Simulation summary

At the r2SCAN on HSE06 geometries level, Mg on Si's site next to a vacancy of O in α-quartz SiO2 (space group P3221) (charge -1, spin 1/2, about C1 symmetry, nucleus: Si with 3 O at 1.61 to 1.62 Å, with the most spin) (remark: the isotropic part lacks core polarization) shows a Si-29 contact hyperfine constant of -1001 MHz and an anisotropic part b of the silicon-29 hyperfine interaction (where A∥ = a + 2b) of -53.4 MHz.
At the DD-PBE0 on HSE06 geometries level, a N substitutional (N_Si) in c-Si (charge 0, spin 1/2, about C3v symmetry, nucleus: Si with 4 Si at 2.35 Å, 3.73 Å from the atom with the most spin, mean of 3 alike) (remark: the isotropic part lacks core polarization) shows a Si-29 contact hyperfine constant of -30.1 MHz and an anisotropic part b of the silicon-29 hyperfine interaction (where A∥ = a + 2b) of -3.86 MHz.
At the DFT-HSE06 level, a complex of an O-on-C substitution and an As-on-Si substitution (O_C–As_Si) in 4H-CSi (4H polytype, charge +2, spin 1/2, on the hexagonal site of C and the quasi-cubic site of Si, about Cs symmetry, nucleus: Si with 4 C at 1.87 to 1.89 Å, 2.98 Å from the atom with the most spin) (remark: the isotropic part lacks core polarization) shows a Si-29 contact hyperfine constant of -21.5 MHz and an anisotropic part b of the silicon-29 hyperfine interaction (where A∥ = a + 2b) of -3.22 MHz.
At the PBEsol on HSE06 geometries level, an Y-on-Si substitution (Y_Si) in beta-N4Si3 (charge 0, spin 1/2, about Cs symmetry, nucleus: Si with 4 N at 1.73 to 1.75 Å, 3.32 Å from the atom with the most spin, mean of 4 alike) (remark: the isotropic part lacks core polarization) shows a Si-29 contact hyperfine constant of 4.06 MHz and an anisotropic part b of the silicon-29 hyperfine interaction (where A∥ = a + 2b) of -0.36 MHz.
At the r2SCAN on HSE06 geometries level, a Sb-on-Si substitution (Sb_Si) in N2OSi2 (space group Cmc21) (charge 0, spin 1/2, about C1 symmetry, nucleus: Si with 1 O at 1.60 Å and 3 N at 1.69 to 1.75 Å, 3.07 Å from the atom with the most spin) (remark: the isotropic part lacks core polarization) shows a Si-29 contact hyperfine constant of 7.10 MHz and an anisotropic part b of the silicon-29 hyperfine interaction (where A∥ = a + 2b) of -1.38 MHz.
At the DD-PBE0 on HSE06 geometries level, a complex of F in an interstitial position and a Ge vacancy (F_i–V_Ge) in zinc-blende Si0.5Ge0.5 (an ordered alloy, charge -1, spin 1, about Cs symmetry, nucleus: Si with 4 Ge at 2.40 Å, 6.09 Å from the atom with the most spin, mean of 2 alike) (remark: the isotropic part lacks core polarization) shows a Si-29 contact hyperfine constant of -7.44 MHz and an anisotropic part b of the silicon-29 hyperfine interaction (where A∥ = a + 2b) of -0.83 MHz.